{"formula": "CrF6K2Na", "sg": "Fm-3m", "xc": "r2SCAN+U", "density [g/cc]": 3.17, "energy relative to the most stable decomposition products [meV atom⁻¹]": -43}